| Crystal | System | Functional | Remark | Result |
|---|---|---|---|---|
| decomposition of HCOOH* into HCOO* and H* over Rh(111) with MeCp preadsorbed at 1.9 × 10¹⁴ cm⁻² | in-plane cell area 1.57 nm² | r2SCAN+rVV10//rev-vdW-DF2 | the same calculation in rev-vdW-DF2 missed its lab check on clean surfaces' barriers; the slab's lower magnetic state isn't used | activation barrier from the adsorbed reactant 0.17 eV; reverse activation barrier from the separately adsorbed products 1.16 eV |
| reaction Ru(C6H6)(chd)* → Ru(C6H6)* + chd* on Ru(10-15) precovered with 5.9 CO per nm² | 1.69 nm² cell, chd: 1,3-cyclohexadiene | r2SCAN+rVV10//rev-vdW-DF2 | the same calculation in rev-vdW-DF2 missed its lab check on clean surfaces' barriers; an adsorbate's ring lies on the surface, and has nearly left its metal; the barrier may be too high, as the path starts above the reactants' lowest state; DFT didn't follow the whole path | activation barrier from the adsorbed reactant 1.65 eV |
| reaction IrCp(CO)2* → Ir(cyclo[CCHCHCHCH])(CO)2* + H* on Ir(111) precovered with 3.7 NH per nm² | in-plane cell area 1.61 nm² | optB88-vdW//rev-vdW-DF2 | the same calculation in rev-vdW-DF2 missed its lab check on clean surfaces' barriers; an adsorbate's ring lies on the surface, and has nearly left its metal; the layer has a lower arrangement that the search missed; the layer rearranges into a higher form than its reference, and a lower one may exist; the search may have missed a lower arrangement of the layer | activation barrier from the adsorbed reactant 0.99 eV |
| the reaction HCOOH* → COOH* + H* on Mo(110) precovered with 2.3 (EtCp) per nm² | 1.75 nm² cell | optB88-vdW//rev-vdW-DF2 | the same calculation in rev-vdW-DF2 missed its lab check on clean surfaces' barriers; the barrier may be far too high, as the path may not begin at the reactant's lowest pose | activation barrier from the adsorbed reactant 0.51 eV; reverse activation barrier from the separately adsorbed products 0.76 eV |
| the reaction Hf(HCl)(NH)Cl2* → Hf(NH)Cl2* + HCl* on Hf/N-terminated HfN(100) | - | optB88-vdW//rev-vdW-DF2 | the same calculation in rev-vdW-DF2 missed its lab check; freeing the products takes more than this barrier; a reactant or product has no intact minimum; further bonds break past the saddle | activation barrier from the adsorbed reactant 0.12 eV |
| HCN* → CH* + N* on Al/Cu-terminated θ-CuAl₂(101) | - | optB88-vdW//rev-vdW-DF2 | the same calculation in rev-vdW-DF2 missed its lab check; the surface itself rearranges | activation barrier from the adsorbed reactant 0.87 eV; energy of the transition state relative to the gas-phase reactant -0.64 eV |
| reaction NiCp(NO)* → Ni(Cp)* + NO* on Al/Ni-terminated NiAl(110) precovered with 12.8 Al per nm² | in-plane cell area 0.94 nm² | RPBE//rev-vdW-DF2 | the surface itself rearranges | activation barrier from the adsorbed reactant 0.76 eV; energy of the transition state relative to the gas-phase reactant -1.01 eV |